Crystal; System; Method; Remark; ΔH_r at 298 K [eV]
reaction Ru(acac)2(CO)2(g) + 9 O2(g) → Ru(s) + 12 CO2(g) + 7 H2(g); acac: acetylacetonate; ωB97M(2) with measured sublimation enthalpies; the same calculation in ωB97M-V missed its lab check; -36.55
the reaction Mo((CH3)3CN)2(N(CH3)2)2(g) + 2/3 (CH3)2NNH2(g) → Mo(s) + 8/3 CH3C(CH3)NH(g) + 5/3 HN(CH3)2(g) + CH3NCH2(g); -; ωB97M-V with measured sublimation enthalpies; this method missed its lab check; 0.01